Calculated properties

| Crystal | Functional | Remark | Result |
|---|---|---|---|
| C grain-boundary diffusion in fcc Ir along the Σ5 (310)[001] symmetric tilt boundary | GGA-PBEsol | the same calculation in r2SCAN missed its lab check | activation energy including any defect formation (along [001]) 0.77 eV; activation energy including any defect formation (along [1-30]) 1.08 eV; activation energy in the easiest direction minus the bulk's -0.97 eV; activation energy in the easiest direction minus the bulk's, plus the segregation energy -2.82 eV |
| Ge diffusion in bulk fcc Rh | RPBE | the same calculation in r2SCAN missed its lab check | activation energy including any defect formation 2.86 eV |
| B diffusion along a Σ9 symmetric tilt grain boundary in bcc Mo with (114) boundary plane and [1-10] tilt axis | RPBE | the same calculation in r2SCAN missed its lab check | activation energy including any defect formation (along [1-10]) 1.82 eV; activation energy including any defect formation (along [22-1]) 3.30 eV; activation energy in the easiest direction minus the bulk's 0.62 eV; activation energy in the easiest direction minus the bulk's, plus the segregation energy -2.57 eV |
| Ta diffusion along the (11-22)[1-100] symmetric tilt grain boundary in hcp Ru | GGA-PBEsol | the same calculation in r2SCAN missed its lab check | activation energy including any defect formation (along [1-100]) 4.51 eV; activation energy including any defect formation (along [11-2-3]) 3.91 eV; activation energy in the easiest direction minus the bulk's -1.45 eV; activation energy in the easiest direction minus the bulk's, plus the segregation energy -1.82 eV |